Computed values

At the r2SCAN+rVV10 level, As2 La1 Ti1 (space group P3, trigonal) shows a formation enthalpy of -1.34 eV atom⁻¹.

According to r2SCAN+rVV10, B2 Ge1 Se5 (space group C2, monoclinic) has a formation enthalpy of -0.15 eV atom⁻¹.

According to r²SCAN, D03 Fe3Ga has a formation enthalpy of -0.06 eV atom⁻¹.

At the r²SCAN level, ordered In0.5Ga2.5N2 (space group P3m1, trigonal) shows a formation enthalpy of -0.50 eV atom⁻¹.

According to GGA-PBEsol, Co4 H5 V1 (space group I4/m, tetragonal) has a formation enthalpy of -0.17 eV atom⁻¹.

At the r²SCAN level, YCo4Ga8 (space group I4/mmm) shows a formation enthalpy of -0.29 eV atom⁻¹.

At the r²SCAN level, Ga3 Pt1 V4 (space group P-4m2, tetragonal) shows a formation enthalpy of -0.39 eV atom⁻¹.

According to HSE06, Cr1 O4 V1 (space group Cc, monoclinic) has a formation enthalpy of -2.31 eV atom⁻¹.

At the r²SCAN level, Al1 H4 Li1 (space group Pbcn, orthorhombic) shows a formation enthalpy of -0.19 eV atom⁻¹. In experiments on Al1 H4 Li1 (P21/c), the formation enthalpy is -116.3 kJ/mol (298.15 K).

According to r2SCAN+U, Ba2BiCoO5 (space group P21) has a formation enthalpy of -2.09 eV atom⁻¹.

At the r2SCAN+rVV10 level, GeSb2Se6 (space group P21/c) (no spin) shows a formation enthalpy of -0.17 eV atom⁻¹.

At the r2SCAN+U level, La2 O5 Ti1 (space group P21/m, monoclinic) shows a formation enthalpy of -3.70 eV atom⁻¹.

At the GGA-PBEsol level, Al2 Be7 Cu1 Mn2 (space group R-3m, rhombohedral) shows a formation enthalpy of -0.19 eV atom⁻¹.

According to r2SCAN+rVV10, Hf6AlP2 (space group I4/mmm) has a formation enthalpy of -0.65 eV atom⁻¹.

At the r²SCAN level, Ir1 O5 Y2 (space group R-3m, rhombohedral) shows a formation enthalpy of -2.46 eV atom⁻¹.

According to r2SCAN+rVV10, Ge1 In2 Pd1 Te5 (space group P3m1, trigonal) has a formation enthalpy of -0.26 eV atom⁻¹.

At the r2SCAN+rVV10 level, As3 Sb1 (space group C2/m, monoclinic) shows a formation enthalpy of 0.03 eV atom⁻¹.

At the r²SCAN level, YZrSbO6 (space group P21/c) (no spin) shows a formation enthalpy of -2.96 eV atom⁻¹.

At the r²SCAN level, Al3 Pt2 Si1 (space group P4/nmm, tetragonal) shows a formation enthalpy of -0.86 eV atom⁻¹.

According to r2SCAN+rVV10, As2 Cu3 (space group R-3m, rhombohedral) has a formation enthalpy of 0.10 eV atom⁻¹.

At the r²SCAN level, C1 Ti4 (space group Cmmm, orthorhombic) shows a formation enthalpy of -0.34 eV atom⁻¹.

According to r2SCAN+rVV10, Bi1 O2 Se1 (space group P1, triclinic) has a formation enthalpy of -1.05 eV atom⁻¹.

According to HSE06, O4 Sn1 Tc1 (space group I41md, tetragonal) has a formation enthalpy of -1.62 eV atom⁻¹.

According to r2SCAN+rVV10, Ag4 Se1 (space group P21/c, monoclinic) has a formation enthalpy of -0.05 eV atom⁻¹.